First-principles data

## h-BN, oxygen–vacancy defect pair (O(N)–Va(B)), C2-symmetric configuration, charge -2, at the experimental lattice
RPBE results
mean distance from O to 2 B neighbours (for the defect's O): 1.382 Å